{"compound": "Ti2RhCu2Ge2Si2", "space_group": "P4/nmm", "method": "DFT (r2SCAN)", "total magnetic moment per atom [μB/atom]": 0.00}
{"compound": "MoMnC", "space_group": "Pmn21, No. 31", "method": "DFT (r2SCAN)", "total magnetic moment per atom [μB/atom]": 0.00}
{"compound": "SrAgAs", "space_group": "P63/mmc, No. 194", "method": "r2SCAN+rVV10", "total magnetic moment per atom [μB/atom]": 0.00}
{"compound": "SrBiMnFeO6", "space_group": "R3, No. 146", "method": "r2SCAN+U", "total magnetic moment per atom [μB/atom]": 0.80}
{"compound": "LaCuSeS", "space_group": "Pmmn, No. 59", "method": "DFT (r2SCAN)", "total magnetic moment per atom [μB/atom]": 0.00}
{"compound": "Sr2Mn2NCl5", "space_group": "P-421m, No. 113", "method": "r2SCANh", "total magnetic moment per atom [μB/atom]": 0.00}
{"compound": "Tl5Si2", "space_group": "Imma", "method": "DFT (r2SCAN)", "total magnetic moment per atom [μB/atom]": 0.00}
{"compound": "ordered In0.5Ga1.5Se3", "space_group": "P31, No. 144", "method": "r2SCAN+rVV10", "total magnetic moment per atom [μB/atom]": 0.00}
{"compound": "Ta9Os15Al8", "space_group": "F-43m", "method": "DFT (r2SCAN)", "total magnetic moment per atom [μB/atom]": 0.00}
{"compound": "CaAs2O6", "space_group": "P-31m, No. 162", "method": "DFT (r2SCAN)", "total magnetic moment per atom [μB/atom]": 0.00}
{"compound": "Mn2Ga6P", "space_group": "Cmm2, No. 35", "method": "DFT (r2SCAN)", "total magnetic moment per atom [μB/atom]": 0.01}
{"compound": "Sr2Sc2Te5", "space_group": "Pnma, No. 62", "method": "DFT (r2SCAN)", "total magnetic moment per atom [μB/atom]": 0.00}